Simulation summary

GeSn3O8 (space group P2/m) / SevenNet-l3i5+D3(BJ) (machine-learned potential) / V/N: 11.7 Å³ per atom
In2BrI (space group Amm2), S substituting for Br, 1 in 6 / DFT (PBE) / unit-cell edge length a: 4.647 angstrom / b-axis lattice constant: 4.825 angstrom / lattice constant c: 12.77 angstrom / mean shortest interatomic distance from the doping site: 2.628 angstrom / volume change per atom: -3.124 %
ordered SnS0.5Te0.5 (space group R-3m) / optB88-vdW / theoretical VBM–CBM gap: 0.00 eV
Ag3 Rh1 (space group Cmmm) / DFT (LDA) / electronic DOS in a window of about ±0.4 eV centered on the Fermi energy: 0.673 states/eV per atom
ordered W0.5Mo0.5N (space group P-3m1), (10-10) surface, 4.9 Å slab / DFT (PBE) (remark: doubtful) / electronic DOS in a window of about ±0.2 eV centered on the Fermi energy: 0.436 states/eV per atom
Cd1 Mg3 O6 Zn2 (space group P3m1) / LAK / formation energy from the elements: -2.27 eV per atom
C6 Hf1 Mo2 Ta2 W1 (space group Pm) / PET-OMat-S (machine-learned potential) / maximum zone-centre vibrational frequency of the computational cell: 677.7 cm^-1 / ΔH_mix relative to HfTa2Mo3C6 (Pm) and HfTa2W3C6 (Pm): -1.455 meV atom⁻¹
ordered Cd0.5Hg0.5S (space group Pmn2_1), (100) surface, 6.3 Å slab / DFT (r2SCAN) / surface energy: 0.33 J m⁻²
TiPt2NiSi4 (space group Pm), Al substituting for Si (site 3 of 4), 12.5% Al / DFT (PBE) / electronic DOS in a window of about ±0.4 eV centered on the Fermi energy: 0.492 states/eV per atom
Ge3 Si2 Sn1 (space group I-4m2) / DFT (LDA) (remark: doubtful: the gap is so narrow that the bands may be inverted) / conduction-band effective mass: 0.11 m_0
3R-copper gallium oxide, (11-20) surface, 8.9 Å slab / B3LYP+D3(BJ) / E_vac − E_CBM: 3.20 eV
Tl5RbCl5Br (space group Pmmm), neutral Br-on-Cl antisite (site 1 of 3), 24-atom cell, from the pure elements / PET-OMat-S (machine-learned potential) / E_form: 0.36 eV
Sn5Si3 (space group P-43m) / SevenNet-l3i5 (machine-learned potential) / formation energy from the elements: 0.14 eV per atom
C10 Si8 Sn1 Ti1 (space group Pm) / GFN1-xTB (tight binding) / orientationally averaged effective hole mass (harmonic average): 1.205 m_0 / shear modulus (VRH average): 110.4 GPa / E_Hill: 278.8 GPa / maximum zone-centre vibrational frequency of the computational cell: 858.5 cm^-1 / ΔH_mix relative to SnSi4C5 (R3m) and TiSi4C5 (R3m): -11.78 meV atom⁻¹
ordered GaP0.5Sb0.5 (space group R3m) / r2SCAN+D3(BJ)-ATM / formation energy from the elements: -0.28 eV per atom
In2GaSe3, sheet / PBE0@PBE / theoretical VBM–CBM gap: 2.75 eV